Simulation summary

Ba6Ga5N (space group R-3c), neutral O interstitial, 24-atom cell by r2SCAN meta-GGA → greatest distance moved by any host atom 0.329 Å
TiAg2Cu3Al4 (space group Cm, #8), (010) surface, 8.3 Å thick layer by HSE06 hybrid DFT → density of states within about 0.2 eV of the Fermi energy 0.300 states/eV per atom
In2AlPSb2 (space group P3m1, #156), Cd dopant on an In site (site 3 of 4), 1/16 substitution by HSE06 hybrid DFT (remark: doubtful) → net magnetic moment of the simulation cell (spin only) 0.000 Bohr magnetons, largest local magnetic moment (spin contribution) 0.000 Bohr magnetons
ilmenite-type ZnGeO3 (space group R-3, #148), Sn dopant on a Zn site, 1/8 substitution by DFT-LDA (remark: doubtful: it includes the strain energy of another functional's geometry) → substitution energy 2.4 eV
Ir3Rh5 (space group P4/mmm, #123), (110) surface, 5.7 Å thick layer by r2SCAN meta-GGA → work function 5.1 eV
K2HgTe2 (space group Ibam, #72), Se dopant on a Te site, 1/12 substitution by r2SCAN meta-GGA → substitution energy -0.2 eV
AuGa (space group Pnma) by r²SCAN+SOC (remark: doubtful: it includes the strain energy of another functional's geometry) → E_form -0.2 eV/atom
NaBi2 (space group Fd-3m), K substituting for Na, 25% K by r2SCAN meta-GGA (remark: doubtful) → density of states within about 0.4 eV of the Fermi energy 0.360 states/eV per atom
CdSn4Te5 (space group I4) by r2SCAN meta-GGA (remark: doubtful: it includes the strain energy of another functional's geometry) → E_form -0.3 eV/atom
Ti2HfIr2CoAlGa (space group I2_12_12_1, #24) by OFR2 (remark: doubtful: it includes the strain energy of another functional's geometry) → mixing energy relative to Ti2HfIr2CoAl2 and Ti2HfIr2CoGa2 in the P-4m2 structure 3.226 meV per atom
IrNi7GeSi7 (space group Pm, #6) by HSE06 hybrid DFT → density of states within about 0.4 eV of the Fermi energy 0.199 states/eV per atom
Zr3TiCo4Ge4 (space group Pm) by GGA-PBEsol → E_form -0.8 eV/atom